Simulation summary

With vdW-DF3-opt2, we obtain for the (110) surface plane of SrCa2Zn3 intermetallic (space group P4/mmm, tetragonal) (10.4 Å film) a DOS near EF (about ±0.2 eV) of 0.906 states/eV per atom.
With r2SCAN, we obtain for a (001) film of RuIr3Co intermetallic (about 10 Å thick (on the ordered crystal's own axes)) (remark: doubtful) a DOS near EF (about ±0.2 eV) of 1.033 states/eV per atom, a spin polarization ratio near the Fermi energy of -5.59 % and a highest spin moment of any atom of 1.903 Bohr magnetons.